First-principles data

Crystal  Space group  Case  Method  Remark  Surface energy [J/m2]
YRh2  Fd-3m  (110) surface  DFT (r2SCAN)  -  1.9
TiNiGe(013) slab  Pnma, #62  nonmagnetic calculation  DFT (r2SCAN)  -  2.1
Zn15Hf16RuO48(101) slab  P1, #1  -  DFT (r2SCAN)  -  1.4
NaCa2Ir2O7(100) slab  Cmc21, #36  -  r2SCAN+rVV10  -  1.0
Ba3AgWO6F(10-2) slab  P21, #4  -  DFT (r2SCAN)  perhaps lowered by a distortion  0.7
AgCu9Be5Si5Te20(100) slab  I-4, #82  -  r2SCAN+rVV10  -  0.6
Hf26N35(40-1) slab  C2/m, #12  -  DFT (r2SCAN)  -  1.5
PbS(211) slab  Pnma, #62  -  r2SCAN+rVV10  perhaps lowered by a distortion  0.4
CsSc4SnO2Te2(001) slab  P4/mmm, #123  -  DFT (r2SCAN)  -  0.3
Zr5Ge2(111) slab  C2/c, #15  -  DFT (r2SCAN)  -  1.9
Y2SnSb(10-11) slab  R-3m, #166  -  DFT (r2SCAN)  -  0.8
GaZrCl  P4/nmm  (001) surface  DFT (r2SCAN)  -  0.1
tenorite (CuO)  -  (01-2) facet  r2SCAN+U+rVV10  -  1.3
Hf4MoGe3  I4/mcm  (112) surface  DFT (r2SCAN)  -  2.0
Zr5Si3C(11-20) slab  P63/mcm, #193  -  DFT (r2SCAN)  -  2.0
Ti2Pt2AlSb(100) slab  P-4m2, #115  -  DFT (r2SCAN)  -  1.8
Zr4Mn3Fe3CoRu(01-11) slab  P3m1, #156  -  DFT (r2SCAN)  -  2.2
Rb2GeBr4  Pnma  (001) surface, another cut  DFT (r2SCAN)  -  0.1
C2H6ON2  P21/c  (001) surface  r2SCAN+rVV10  -  0.1
Be2AsN3  Cmc21  (001) surface  DFT (r2SCAN)  may be polar  2.1
Rh5In4Al(101) slab  C2/m, #12  -  r2SCAN+rVV10  -  1.7
Rb4MgW2O6F6(0001) slab  R-3m, #166  -  DFT (r2SCAN)  -  0.2
YCo3B2(20-21) slab  P6/mmm, #191  -  DFT (r2SCAN)  -  2.4
Ti7F27(011) slab  P1, #1  -  r2SCAN+U+rVV10  may be polar  0.3